Simulation summary

formula & space group & case & functional & remark & result & observed \\
\hline
intermetallic Hf3RhCo2Al3 & P-62m, hexagonal & - & HSE12s & - & density of states N(E) averaged over approximately EF ± 0.2 eV 0.329 states/eV per atom & - \\
InGaS2 (indium gallium sulfide) & C2/c, monoclinic & - & DFT-HSE06 & - & calculated electronic band gap 1.19 eV & - \\
Th2S3-type titanium(III) oxide & Pnma, orthorhombic & Hf_Ti (site 2 of 2), 1 in 16 & DFT-HSE06 & - & calculated widest band gap in the vicinity of the Fermi level 0.701 eV; calculated energy gap between occupied and unoccupied states 0.701 eV & undoped Ti2O3 (corundum, R-3c): band gap 0.1 eV (approximate, low-temperature insulating phase) \\
intermetallic TiPt2Cu & P4/mmm, tetragonal & - & DFT-PBEsol & - & elastic stiffness constant C44 86.84 GPa & - \\
intermetallic Co2PdNi4 & R-3m, rhombohedral & - & MACE-MPA-0 (machine-learned potential) & - & volume per atom 11.7 Å^3/atom & - \\
KTl & P63/mmc & (11-20) surface, 10.7 Å film & r2SCAN+SOC & doubtful: it includes the strain energy of another functional's geometry & E_surf 0.31 J m⁻² & - \\
YbBr2 (ytterbium(II) bromide) & Pbcn, orthorhombic & (001) slab, 10.8 Å film & HSE12s & - & electron affinity 2.65 eV & - \\
URuB4 & Cmmm & (010) surface, 14.0 Å film & r2SCAN+rVV10 & - & density of states N(E) averaged over approximately EF ± 0.2 eV 0.914 states/eV per atom & - \\
intermetallic ScNi5Al4 & P4/mmm, tetragonal & - & PET-OMat-S (machine-learned potential) & - & formation enthalpy -0.61 eV per atom & - \\
intermetallic Co2GaSn3 & Fmm2, orthorhombic & - & BEEF-vdW & - & density of states N(E) averaged over approximately EF ± 0.4 eV 0.750 states/eV per atom & - \\
InAl2P2Sb & Imm2, orthorhombic & - & DFT-PBEsol & - & calculated widest band gap in the vicinity of the Fermi level 0.519 eV; calculated energy gap between occupied and unoccupied states 0.519 eV & - \\
CaNb2O6 & C2/m & (010) surface, 3.8 Å film & DFT-PBEsol & - & ionization potential 7.22 eV & - \\
intermetallic Mn5PtNi6 & Pmmm, orthorhombic & - & DFT-PBEsol & - & density of states N(E) averaged over approximately EF ± 0.4 eV 0.987 states/eV per atom; near-EF spin polarization 24.70 %; maximum spin magnetic moment on a single atom 3.436 Bohr magnetons & - \\
PtNiF2 (platinum nickel fluoride) & R-3m, rhombohedral & (11-20) slab, 8.4 Å film & DFT-r2SCAN & doubtful & net magnetic moment μ 0.63 μB per atom & - \\
KCrO2 (potassium chromite) & P63/mmc, hexagonal & (11-20) slab, 4.6 Å film & HSEsol & not the ground state & maximum spin magnetic moment on a single atom 2.659 Bohr magnetons & - \\
intermetallic MgPt2In (100) surface & I4/mmm, tetragonal & 4.2 Å film & r2SCAN+rVV10 & - & vacuum work function 4.07 eV & - \\